1. ZrNi9Sb2 (P4/mmm): DFT (r2SCAN) Zr 4d partial density of states at the Fermi level per eV per Zr atom 0.28, Ni 3d partial density of states at the Fermi level per eV per Ni atom 0.62, Sb 5s partial density of states at the Fermi level per eV per Sb atom 0.015, Sb 5p partial density of states at the Fermi level per eV per Sb atom 0.56
2. Sr2Ag2Ge (C2/c): DFT (r2SCAN) Sr 4d partial density of states at the Fermi level per eV per Sr atom 0.16, Ag 4d partial density of states at the Fermi level per eV per Ag atom 0.014, Ge 4s partial density of states at the Fermi level per eV per Ge atom 0.019, Ge 4p partial density of states at the Fermi level per eV per Ge atom 0.12
3. BaAuGe2 (Cmcm): DFT (r2SCAN) Ba 5d partial density of states at the Fermi level per eV per Ba atom 0.36, Au 5d partial density of states at the Fermi level per eV per Au atom 0.14, Ge 4s partial density of states at the Fermi level per eV per Ge atom 0.055, Ge 4p partial density of states at the Fermi level per eV per Ge atom 0.44
4. WNi2Ir (I-4m2): DFT (r2SCAN) W 5d partial density of states at the Fermi level per eV per W atom 0.70, Ni 3d partial density of states at the Fermi level per eV per Ni atom 0.55, Ir 5d partial density of states at the Fermi level per eV per Ir atom 0.41
5. MgPd2Ga2 (P4/mbm): DFT (r2SCAN) Pd 4d partial density of states at the Fermi level per eV per Pd atom 0.15, Ga 4s partial density of states at the Fermi level per eV per Ga atom 0.069, Ga 4p partial density of states at the Fermi level per eV per Ga atom 0.28
6. Zr3Pd4Bi4 (Pm): DFT (r2SCAN) Zr 4d partial density of states at the Fermi level per eV per Zr atom 0.58, Pd 4d partial density of states at the Fermi level per eV per Pd atom 0.17, Bi 6s partial density of states at the Fermi level per eV per Bi atom 0.014, Bi 6p partial density of states at the Fermi level per eV per Bi atom 0.17
7. LaYAu2Si2 (P-3m1): DFT (r2SCAN) La 5d partial density of states at the Fermi level per eV per La atom 0.82, La 4f partial density of states at the Fermi level per eV per La atom 0.043, Y 4d partial density of states at the Fermi level per eV per Y atom 0.54, Au 5d partial density of states at the Fermi level per eV per Au atom 0.049, Si 3p partial density of states at the Fermi level per eV per Si atom 0.17
8. Co2NbSn (Fm-3m): DFT (r2SCAN) Co 3d partial density of states at the Fermi level per eV per Co atom 0.12, Nb 4d partial density of states at the Fermi level per eV per Nb atom 1.02, Sn 5s partial density of states at the Fermi level per eV per Sn atom 0.006, Sn 5p partial density of states at the Fermi level per eV per Sn atom 0.065
9. Ba5SrAu4 (C2/m): DFT (r2SCAN) Ba 5d partial density of states at the Fermi level per eV per Ba atom 0.74, Sr 4d partial density of states at the Fermi level per eV per Sr atom 0.46, Au 5d partial density of states at the Fermi level per eV per Au atom 0.021
10. La4PdTe3 (P2/c): r2SCAN+rVV10 La 5d partial density of states at the Fermi level per eV per La atom 0.86, La 4f partial density of states at the Fermi level per eV per La atom 0.093, Pd 4d partial density of states at the Fermi level per eV per Pd atom 0.082, Te 5s partial density of states at the Fermi level per eV per Te atom 0.005, Te 5p partial density of states at the Fermi level per eV per Te atom 0.062
11. HfMn6Ga2Sn4 (P6/mmm): DFT (r2SCAN) Hf 5d partial density of states at the Fermi level per eV per Hf atom 0.71, Mn 3d partial density of states at the Fermi level per eV per Mn atom 0.61, Ga 4s partial density of states at the Fermi level per eV per Ga atom 0.027, Ga 4p partial density of states at the Fermi level per eV per Ga atom 0.19, Sn 5s partial density of states at the Fermi level per eV per Sn atom 0.028, Sn 5p partial density of states at the Fermi level per eV per Sn atom 0.23
12. 1T-lithium titanium disulfide: DFT (r2SCAN) Ti 3d partial density of states at the Fermi level per eV per Ti atom 1.02, S 3p partial density of states at the Fermi level per eV per S atom 0.086
13. LaFe2P2 (I4/mmm): DFT (r2SCAN) La 5d partial density of states at the Fermi level per eV per La atom 0.44, La 4f partial density of states at the Fermi level per eV per La atom 0.099, Fe 3d partial density of states at the Fermi level per eV per Fe atom 0.58, P 3p partial density of states at the Fermi level per eV per P atom 0.10
14. Sc4Rh3Pt (R-3m): DFT (r2SCAN) Sc 3d partial density of states at the Fermi level per eV per Sc atom 0.35, Rh 4d partial density of states at the Fermi level per eV per Rh atom 0.54, Pt 5d partial density of states at the Fermi level per eV per Pt atom 0.31
15. Sc6ON5 (C2/m): DFT (r2SCAN) Sc 3d partial density of states at the Fermi level per eV per Sc atom 0.23, O 2p partial density of states at the Fermi level per eV per O atom 0.026, N 2p partial density of states at the Fermi level per eV per N atom 0.033
16. VSe3 (P21/m): r2SCAN+rVV10 V 3d partial density of states at the Fermi level per eV per V atom 0.76, Se 4p partial density of states at the Fermi level per eV per Se atom 0.21